1. iron, (111)-oriented slab, ~8 Å thick: DFT-PBE net magnetization 2.50 μB per atom